Formula, Case, Method, Remark, Result
gas-phase proton-transfer reaction Al(C₂H₅)₂Cl + HCl → Al(C₂H₅)Cl₂ + C₂H₆, -, ωB97X-D3(BJ), -, "S(TS) − S(separated reactants) at 298 K and 1 bar on the singlet spin surface -143.3 J/(mol K); ΔZPE‡ (singlet, relative to separated reactants) 2.1 kJ mol⁻¹"
In₂O₃ (Ia-3) at a substitutional Ce doping level of 1.9×10²¹/cm³ (6.25% of In positions), "uncharged dopants in a regular array, each next to 6 oxygen atoms, r2SCAN lattice as before doping, point symmetry 2 at the dopant, SOC ignored", LAK on r2SCAN geometries, "not checked against measurements; another form is close in energy, and other methods may prefer it; dopant states pin the Fermi level, so the carrier count is an estimate", total magnetic moment per dopant 0.70 μB; local magnetization on Ce 0.74 μB; magnetic moment μNN on the neighbors of Ce -0.04 μB